| crystal | space group | theory | remark | result |
|---|---|---|---|---|
| In3GaAlN5 | R3m | vdW-DF | - | hole mass (harmonic mean over directions) 0.223 m_e |
| La2AlGaO6 | R-3 | r²SCAN | doubtful | hole mass (harmonic mean over directions) 1.639 m_e |
| MgMn2Se2Te | Imm2 | vdW-DF-C09 | not the ground state | hole mass (harmonic mean over directions) 0.325 m_e; largest spin moment on one atom 4.562 μB |
| lead metaniobate | C2/m | LDA+U | - | hole mass (harmonic mean over directions) 0.677 m_e |
| Rb2AcYTe2S2 | P2/m | TM | - | hole mass (harmonic mean over directions) 0.442 m_e; energy of mixing from Rb2AcYTe4 and Rb2AcYS4 in the P2/m structure 43.77 meV/atom |
| CaSnN2 | I-42d | vdW-DF-cx | - | hole mass (harmonic mean over directions) 0.640 m_e |
| ZnInGaTe4 | I-4 | PBEsol | - | hole mass (harmonic mean over directions) 0.182 m_e |
| SrAgPO4 | Cmcm | SOGGA11 | - | hole mass (harmonic mean over directions) 1.631 m_e |
| BaCdO2 | R-3m | r²SCAN | - | hole mass (harmonic mean over directions) 0.932 m_e |
| LuSi2NbO8 | I-4 | r2SCAN+rVV10 | - | hole mass (harmonic mean over directions) 1.583 m_e |
| Sr2ScTaO6 | P4/mmm | r²SCAN | doubtful | hole mass (harmonic mean over directions) 0.794 m_e |
| BaAg2SiTeS2Se | Cm | HLE16 | - | hole mass (harmonic mean over directions) 0.700 m_e |
| GaAlB2As4 | Amm2 | TASK | - | hole mass (harmonic mean over directions) 0.201 m_e |
| LiRbHgTe | F-43m | WC | - | hole mass (harmonic mean over directions) 0.538 m_e |
| KNa2SbS2Se2 | Fmm2 | WC | - | hole mass (harmonic mean over directions) 1.181 m_e |
| Al5P2As2Sb | Imm2 | mTASK | - | hole mass (harmonic mean over directions) 0.340 m_e |